Relaxed structures from a DFT study of Ge on As's site at the Ga core of the 30° Shockley partial in GaAs (F-43m)

They can include metastable forms and reference structures, such as a clean host or a free molecule. Learned potentials proposed many of the starting structures, and made any amorphous part.

The defect in the dipole's cell (As287Ga288Ge, charge +1), relaxed in r2SCAN:
576
Lattice="21.4436 -19.6645 0.9696 20.3312 19.6645 -0.8532 0 0 16.0337" pbc="T T T"
As 12.492 9.404 -0.361
Ga 28.723 10.223 -0.285
As 17.196 6.133 -0.185
As 24.151 6.123 -0.15
Ga 19.516 6.942 -0.152
Ga 26.457 6.938 -0.199
As 19.488 9.396 -0.17
As 26.426 9.389 -0.21
Ga 14.826 10.215 -0.239
Ga 21.803 10.21 -0.163
As 14.849 12.679 -0.216
Ga 24.112 13.479 -0.157
As 21.914 2.852 -0.069
Ga 17.262 3.681 -0.117
Ga 24.218 3.671 -0.091
As 21.802 12.666 -0.133
Ga 17.179 13.495 -0.149
As 24.134 15.933 -0.086
As 17.235 15.955 -0.078
Ga 19.561 16.788 -0.041
As 12.969 -0.457 0.141
Ga 15.215 0.413 0.054
Ga 22.027 0.399 0.05
Ga 26.86 -2.862 0.245
Ga 12.988 -2.918 0.287
As 29.29 -6.942 0.405
As 31.634 -3.597 0.405
Ga 10.73 -6.306 0.469
Ga 31.617 -6.08 0.497
As 10.757 -3.897 0.473
As 8.392 -7.008 0.593
Ga 6.098 -2.901 0.713
Ga 33.99 -2.817 0.848
As 6.139 -0.427 0.854
Ga 3.901 0.445 0.957
As 41.177 -0.409 1.076
Ga 38.862 0.445 1.122
As 4.22 2.886 1.198
As 34.119 -0.37 1.294
Ga 6.582 3.688 1.263
As 6.637 6.145 1.368
Ga 34.49 3.756 1.522
As 34.53 6.196 1.546
Ga 8.982 6.928 1.556
Ga 11.327 10.251 1.617
As 11.428 2.808 1.681
As 32.195 2.988 1.693
As 13.689 6.13 1.721
Ga 29.909 6.995 1.68
As 29.893 9.434 1.696
As 9.582 -0.623 1.762
Ga 13.744 3.674 1.798
As 27.623 6.135 1.796
Ga 16.017 6.946 1.803
As 15.999 9.404 1.779
As 22.961 9.391 1.838
Ga 18.323 10.215 1.829
Ga 25.27 10.203 1.803
As 25.262 12.654 1.828
As 18.435 2.857 1.912
As 25.382 2.855 1.918
Ga 20.747 3.671 1.924
Ga 27.677 3.68 1.866
As 20.681 6.124 1.861
Ga 22.993 6.937 1.854
As 18.335 12.675 1.859
Ga 20.653 13.494 1.878
Ga 23.019 16.778 1.944
As 30.032 -0.417 1.98
Ga 25.517 0.402 2.021
As 20.701 15.953 1.957
As 16.28 -0.415 2.114
As 23.218 -0.42 2.054
Ga 11.765 0.395 2.074
Ga 18.578 0.408 2.072
As 18.731 -16.775 2.225
Ga 21.043 -15.946 2.166
As 21.043 -3.684 2.193
Ga 16.41 -2.868 2.218
Ga 23.356 -2.871 2.197
As 21.111 -13.495 2.251
Ga 16.503 -12.665 2.316
Ga 23.431 -12.679 2.259
As 16.505 -10.216 2.337
As 23.451 -10.224 2.29
Ga 18.814 -9.402 2.292
Ga 25.776 -9.414 2.334
As 18.79 -6.95 2.275
As 25.766 -6.958 2.309
Ga 21.103 -6.137 2.259
As 14.117 -3.704 2.306
As 28.048 -3.684 2.292
Ga 30.367 -2.831 2.332
Ga 14.157 -6.158 2.352
Ga 28.091 -6.14 2.382
Ga 9.556 -3.011 2.405
Ga 32.149 0.653 2.415
As 30.449 -10.26 2.484
Ga 11.878 -9.443 2.468
As 11.863 -7 2.494
As 32.79 -6.937 2.536
Ga 7.234 -6.202 2.612
Ga 35.131 -6.149 2.748
As 7.25 -3.758 2.663
Ga 7.493 0.415 2.74
As 35.187 -3.688 2.835
Ga 37.543 -2.884 2.91
As 2.817 -0.421 2.958
Ga 0.528 0.428 3.013
As 37.783 -0.43 3.139
Ga 35.497 0.369 3.256
As 7.797 2.828 3.255
As 35.617 2.858 3.475
Ga 10.171 3.586 3.607
As 10.164 6.071 3.593
Ga 33.379 6.992 3.571
As 12.494 9.405 3.648
Ga 31.085 3.847 3.705
As 31.052 6.261 3.688
Ga 12.493 6.93 3.699
Ga 28.738 10.222 3.721
As 14.929 2.854 3.845
As 17.19 6.127 3.824
Ga 26.466 6.949 3.806
As 19.488 9.396 3.836
As 26.433 9.4 3.797
Ga 14.825 10.22 3.771
Ga 21.805 10.213 3.843
As 14.844 12.684 3.797
Ga 24.128 13.489 3.848
As 21.92 2.854 3.938
As 28.844 2.859 3.855
Ga 17.255 3.672 3.895
Ga 24.221 3.671 3.917
As 24.161 6.125 3.856
Ga 19.512 6.939 3.856
As 21.813 12.672 3.871
Ga 17.175 13.491 3.866
As 24.178 15.95 3.917
Ga 28.906 0.378 4.003
As 17.23 15.95 3.955
Ga 19.557 16.779 3.977
As 19.77 -0.416 4.068
As 26.623 -0.424 4.07
Ga 15.059 0.41 4.088
Ga 22.065 0.403 4.051
As 22.181 -16.78 4.168
Ga 17.576 -15.947 4.234
Ga 24.512 -15.949 4.176
As 17.579 -3.689 4.219
As 24.53 -3.692 4.225
Ga 19.88 -2.868 4.188
As 12.734 -0.436 4.196
As 17.641 -13.493 4.307
As 24.585 -13.496 4.267
Ga 19.953 -12.678 4.265
Ga 26.918 -12.684 4.331
As 19.967 -10.222 4.294
Ga 22.284 -9.408 4.291
As 15.329 -6.962 4.341
As 22.266 -6.954 4.273
Ga 17.632 -6.141 4.281
Ga 24.586 -6.145 4.298
Ga 12.941 -2.885 4.298
Ga 26.846 -2.869 4.261
As 13.052 -10.238 4.442
As 26.951 -10.223 4.352
Ga 15.351 -9.41 4.354
As 29.297 -6.936 4.411
As 31.657 -3.586 4.406
Ga 29.285 -9.409 4.461
Ga 10.672 -6.144 4.486
Ga 31.627 -6.071 4.502
As 10.638 -3.664 4.497
As 8.384 -6.995 4.601
Ga 6.168 -2.902 4.714
Ga 34.037 -2.848 4.848
As 6.409 -0.438 4.808
Ga 4.082 0.42 4.925
Ga 32.243 0.652 4.893
As 41.145 -0.421 5.112
Ga 38.856 0.422 5.196
As 4.247 2.875 5.195
As 34.369 -0.433 5.283
Ga 6.597 3.678 5.255
As 6.647 6.139 5.364
Ga 34.511 3.758 5.495
As 34.538 6.197 5.553
Ga 8.987 6.929 5.557
Ga 11.327 10.253 5.625
As 11.386 2.785 5.712
As 32.23 2.979 5.656
As 13.677 6.113 5.733
Ga 29.906 7.002 5.721
As 29.892 9.439 5.719
Ga 13.724 3.649 5.815
Ga 27.673 3.684 5.84
As 27.62 6.139 5.806
Ga 16.009 6.935 5.811
As 15.996 9.395 5.784
As 22.959 9.39 5.844
Ga 18.323 10.208 5.836
Ga 25.269 10.199 5.811
As 25.255 12.649 5.842
As 18.44 2.858 5.917
As 25.379 2.856 5.929
Ga 20.751 3.671 5.93
As 20.682 6.124 5.866
Ga 22.994 6.937 5.858
As 18.341 12.666 5.864
Ga 20.66 13.488 5.883
Ga 23.032 16.781 5.938
As 30.238 -0.354 5.972
Ga 18.596 0.408 6.045
As 20.715 15.946 5.958
As 16.304 -0.42 6.061
As 23.199 -0.421 6.085
Ga 25.49 0.403 6.064
As 18.716 -16.783 6.222
Ga 21.032 -15.95 6.182
As 21.041 -3.685 6.208
Ga 16.412 -2.873 6.211
Ga 23.352 -2.872 6.21
As 21.104 -13.496 6.261
Ga 16.506 -12.658 6.325
Ga 23.424 -12.674 6.27
As 23.452 -10.219 6.298
Ga 18.815 -9.401 6.304
Ga 25.778 -9.407 6.344
As 18.789 -6.949 6.29
As 25.776 -6.948 6.317
Ga 14.162 -6.161 6.347
Ga 21.101 -6.137 6.272
As 14.12 -3.709 6.284
As 28.075 -3.662 6.295
Ga 30.399 -2.789 6.327
Ga 11.627 0.384 6.269
As 16.506 -10.211 6.352
Ga 11.878 -9.444 6.446
As 11.866 -7.004 6.437
Ga 28.104 -6.124 6.387
As 30.451 -10.26 6.49
As 32.789 -6.935 6.546
Ga 7.227 -6.214 6.63
Ga 9.523 -3.01 6.621
As 7.224 -3.774 6.708
Ga 35.129 -6.153 6.77
As 35.177 -3.692 6.87
Ga 37.526 -2.88 6.942
As 2.871 -0.416 6.901
Ga 7.35 0.435 6.938
Ga 0.583 0.425 6.976
As 9.516 -0.616 7.248
As 37.71 -0.421 7.194
Ga 35.419 0.443 7.331
As 7.758 2.853 7.282
As 35.606 2.9 7.486
Ga 10.148 3.603 7.628
As 10.155 6.082 7.604
Ga 33.377 6.995 7.576
Ga 31.09 3.726 7.694
As 31.076 6.179 7.691
Ga 12.488 6.932 7.707
As 12.494 9.405 7.655
Ga 28.723 10.223 7.733
As 17.195 6.133 7.831
Ga 26.458 6.938 7.816
As 19.488 9.394 7.844
As 26.426 9.389 7.807
Ga 14.829 10.212 7.778
As 14.855 12.672 7.803
Ga 29.014 0.446 7.942
As 14.949 2.852 7.852
As 21.916 2.853 7.949
As 28.818 2.887 7.855
Ga 17.261 3.682 7.899
Ga 24.22 3.673 7.925
As 24.152 6.124 7.867
Ga 19.516 6.94 7.862
Ga 21.804 10.208 7.852
As 21.803 12.664 7.883
Ga 17.187 13.484 7.871
Ga 24.113 13.478 7.858
As 24.135 15.933 7.931
As 17.254 15.94 7.953
Ga 19.583 16.778 7.982
As 19.727 -0.414 8.086
As 26.714 -0.41 8.053
Ga 15.215 0.413 8.07
Ga 22.029 0.401 8.07
As 22.194 -16.781 8.166
Ga 17.584 -15.954 8.248
Ga 24.523 -15.952 8.175
As 17.562 -3.683 8.23
As 24.544 -3.684 8.231
Ga 19.867 -2.865 8.198
As 12.969 -0.457 8.157
As 17.642 -13.498 8.313
As 24.589 -13.497 8.266
Ga 19.953 -12.678 8.276
Ga 26.924 -12.694 8.332
As 19.972 -10.222 8.302
Ga 22.288 -9.406 8.3
As 22.274 -6.951 8.281
Ga 17.621 -6.137 8.291
Ga 24.594 -6.139 8.304
Ga 12.987 -2.918 8.303
Ga 26.864 -2.86 8.261
As 26.952 -10.23 8.358
Ga 15.34 -9.407 8.364
As 15.314 -6.956 8.354
As 29.295 -6.938 8.42
As 31.642 -3.588 8.418
As 13.032 -10.221 8.452
Ga 29.285 -9.413 8.468
Ga 10.729 -6.306 8.487
Ga 31.623 -6.073 8.513
As 10.757 -3.897 8.49
As 8.391 -7.008 8.61
Ga 6.099 -2.901 8.729
Ga 34.002 -2.829 8.873
As 6.142 -0.427 8.866
Ga 3.906 0.446 8.971
As 41.233 -0.422 9.1
Ga 38.946 0.412 9.162
As 4.221 2.887 9.214
As 34.214 -0.388 9.315
Ga 6.582 3.688 9.278
As 6.637 6.144 9.384
Ga 34.508 3.747 9.529
As 34.535 6.187 9.561
Ga 8.982 6.928 9.573
Ga 11.327 10.248 9.633
As 11.427 2.808 9.697
As 32.207 2.993 9.715
As 13.689 6.128 9.736
Ga 29.911 6.995 9.697
As 29.893 9.434 9.715
As 9.58 -0.622 9.775
Ga 13.743 3.673 9.814
As 27.623 6.137 9.814
Ga 16.016 6.943 9.82
As 15.999 9.399 9.796
Ga 18.325 10.208 9.845
Ga 25.269 10.203 9.819
As 25.261 12.655 9.846
As 18.434 2.858 9.928
As 25.385 2.856 9.935
Ga 20.746 3.672 9.939
Ga 27.68 3.683 9.876
As 20.679 6.125 9.877
Ga 22.991 6.938 9.87
As 22.96 9.392 9.855
As 18.34 12.662 9.875
Ga 20.657 13.488 9.898
As 30.07 -0.407 10.015
Ga 25.526 0.404 10.039
As 20.706 15.945 9.982
Ga 23.023 16.775 9.964
As 16.278 -0.415 10.131
As 23.225 -0.419 10.073
Ga 11.764 0.395 10.09
Ga 18.576 0.409 10.089
As 18.737 -16.789 10.223
Ga 21.047 -15.954 10.188
As 21.045 -3.683 10.21
Ga 16.41 -2.867 10.234
Ga 23.358 -2.87 10.213
As 21.11 -13.5 10.268
Ga 16.505 -12.665 10.331
Ga 23.43 -12.681 10.277
As 23.452 -10.225 10.306
Ga 18.815 -9.402 10.308
Ga 25.776 -9.414 10.35
As 25.769 -6.956 10.325
As 18.792 -6.95 10.292
Ga 21.104 -6.136 10.276
As 14.117 -3.704 10.323
As 28.057 -3.68 10.308
As 16.506 -10.216 10.355
Ga 14.156 -6.157 10.37
Ga 28.094 -6.138 10.396
Ga 9.555 -3.01 10.421
Ga 30.38 -2.833 10.353
Ga 32.22 0.642 10.372
As 30.449 -10.261 10.5
Ga 11.878 -9.442 10.487
As 11.863 -6.999 10.513
As 32.793 -6.939 10.552
Ga 7.232 -6.201 10.629
As 7.249 -3.756 10.681
Ga 35.135 -6.161 10.767
Ga 7.491 0.415 10.757
As 35.197 -3.702 10.853
Ga 37.557 -2.896 10.939
As 2.841 -0.425 10.978
Ga 0.561 0.423 11.039
As 37.836 -0.446 11.153
Ga 35.566 0.365 11.261
As 7.795 2.827 11.272
As 35.638 2.851 11.482
Ga 10.169 3.585 11.623
As 10.163 6.069 11.61
Ga 33.387 6.988 11.583
Ga 31.083 3.847 11.719
As 31.057 6.26 11.707
Ga 12.492 6.927 11.715
As 12.492 9.4 11.665
Ga 28.736 10.224 11.738
As 17.189 6.126 11.841
Ga 26.463 6.95 11.822
As 26.431 9.401 11.814
Ga 14.823 10.214 11.788
As 14.844 12.676 11.816
As 14.927 2.854 11.862
As 28.841 2.866 11.875
Ga 17.253 3.671 11.912
Ga 24.22 3.673 11.932
As 24.159 6.126 11.873
Ga 19.511 6.939 11.874
As 19.488 9.395 11.855
Ga 21.805 10.212 11.862
As 21.813 12.67 11.893
Ga 17.177 13.479 11.878
Ga 24.127 13.488 11.867
As 24.178 15.948 11.938
Ga 28.918 0.391 12.025
As 21.919 2.854 11.954
As 17.227 15.926 11.981
Ga 19.549 16.779 11.996
As 19.768 -0.416 12.084
As 26.636 -0.424 12.087
Ga 15.056 0.41 12.104
Ga 22.063 0.403 12.065
As 22.189 -16.78 12.185
Ga 17.598 -15.96 12.249
Ga 24.515 -15.95 12.195
As 17.579 -3.689 12.235
As 24.534 -3.69 12.241
Ga 19.881 -2.868 12.204
As 12.732 -0.436 12.213
As 17.646 -13.501 12.319
As 24.586 -13.496 12.284
Ga 19.956 -12.679 12.281
Ga 26.918 -12.685 12.347
As 19.969 -10.222 12.31
Ga 22.286 -9.408 12.307
As 22.268 -6.953 12.289
Ga 17.633 -6.141 12.297
Ga 24.589 -6.144 12.314
Ga 12.94 -2.885 12.315
Ga 26.853 -2.87 12.277
As 26.95 -10.224 12.368
Ga 15.353 -9.411 12.37
As 15.329 -6.963 12.358
As 29.294 -6.939 12.427
As 31.654 -3.599 12.427
As 13.053 -10.242 12.459
Ga 29.284 -9.412 12.477
Ga 10.671 -6.142 12.503
Ga 31.625 -6.084 12.519
As 10.636 -3.663 12.514
As 8.383 -6.993 12.618
Ga 6.167 -2.902 12.733
As 6.414 -0.438 12.829
Ga 34.03 -2.868 12.855
Ga 4.088 0.418 12.948
Ga 32.236 0.649 12.953
As 41.165 -0.419 13.121
Ga 38.869 0.4 13.25
As 4.248 2.874 13.214
As 34.387 -0.442 13.265
Ga 6.596 3.676 13.273
As 6.646 6.136 13.381
Ga 34.526 3.743 13.498
As 34.544 6.184 13.568
Ga 8.985 6.924 13.574
Ga 11.322 10.242 13.641
As 11.385 2.785 13.729
As 32.233 2.972 13.676
Ga 29.904 7.005 13.735
As 29.891 9.441 13.733
Ga 13.723 3.649 13.832
As 13.677 6.112 13.75
As 27.617 6.142 13.822
Ga 16.008 6.935 13.829
As 15.996 9.395 13.803
Ga 25.268 10.198 13.829
As 18.439 2.858 13.934
As 25.376 2.855 13.943
Ga 20.75 3.671 13.947
Ga 27.668 3.689 13.861
As 20.682 6.124 13.884
Ga 22.993 6.936 13.876
As 22.959 9.389 13.863
Ga 18.322 10.208 13.855
As 25.255 12.648 13.86
As 18.338 12.666 13.884
Ga 20.656 13.491 13.902
As 30.235 -0.366 14.001
As 20.709 15.95 13.978
Ga 23.027 16.782 13.958
As 16.303 -0.421 14.078
As 23.195 -0.422 14.097
Ga 18.594 0.408 14.06
Ga 25.485 0.402 14.075
As 18.733 -16.787 14.235
Ga 21.036 -15.945 14.198
As 21.041 -3.685 14.224
Ga 16.411 -2.873 14.227
Ga 23.353 -2.873 14.225
As 21.109 -13.491 14.279
Ga 16.512 -12.665 14.337
Ga 23.427 -12.671 14.287
As 23.453 -10.216 14.315
Ga 18.816 -9.402 14.32
As 18.789 -6.95 14.306
As 25.775 -6.948 14.334
Ga 21.102 -6.138 14.288
As 14.119 -3.709 14.301
As 28.073 -3.665 14.313
Ga 11.626 0.384 14.287
As 16.507 -10.216 14.367
Ga 25.779 -9.406 14.361
Ga 14.162 -6.162 14.363
Ga 28.104 -6.127 14.405
Ga 30.4 -2.805 14.351
As 30.446 -10.266 14.507
Ga 11.878 -9.445 14.461
As 11.866 -7.004 14.453
As 32.778 -6.95 14.564
Ga 7.227 -6.214 14.647
Ga 9.522 -3.009 14.639
As 7.224 -3.774 14.726
Ga 35.111 -6.163 14.781
As 35.161 -3.708 14.886
Ga 37.487 -2.853 14.929
As 2.867 -0.415 14.924
Ga 0.573 0.42 14.999
Ga 7.35 0.435 14.959
Ge 37.666 -0.434 15.181
As 9.516 -0.616 15.269
As 7.758 2.853 15.301
Ga 35.379 0.443 15.404
As 35.597 2.901 15.519
Ga 10.148 3.603 15.646
As 10.154 6.081 15.622
Ga 33.376 6.99 15.589
Ga 31.081 3.728 15.714
As 31.073 6.179 15.703
Ga 12.488 6.931 15.725
As 14.949 2.852 15.869
As 28.811 2.885 15.872
Ga 28.992 0.443 15.961
As 19.725 -0.415 16.101
As 26.697 -0.412 16.063
As 22.192 -16.782 16.184
Ga 24.52 -15.953 16.193
As 17.562 -3.684 16.246
As 24.541 -3.685 16.247
Ga 19.867 -2.867 16.214
Ga 17.588 -15.958 16.255
As 17.643 -13.499 16.332
As 24.589 -13.498 16.284
Ga 19.954 -12.677 16.291
Ga 26.923 -12.696 16.349
As 19.971 -10.221 16.319
Ga 22.288 -9.406 16.317
As 22.273 -6.951 16.298
Ga 17.621 -6.138 16.308
Ga 24.593 -6.14 16.322
As 26.951 -10.232 16.375
Ga 15.34 -9.411 16.379
As 15.313 -6.959 16.369
As 13.032 -10.224 16.465
Ga 29.283 -9.416 16.485
